Within r2SCAN, Pd5Ru (space group C2/m) is found to have an average volume per atom of 14.7 A^3/atom.
Within PET-OMat-S (machine-learned potential), PdIrMnTi (space group P4_2/mmc) is found to have an average volume per atom of 14.5 A^3/atom.